DFT results

Compound & Symmetry & Functional & Calculated energy gap of the non-polar reference [eV] \\
\hline
BaSrGa4O8 & Imm2 & r2SCAN & 3.39 \\
strontium titanate & P4mm & r2SCAN & 2.26 \\
PbBAsO$_5$ & P3$_1$ & r2SCAN & 4.25 \\
Ba₂ScAlSe₅ & Cmc2₁, #36 & r2SCAN+rVV10 & 0.73 \\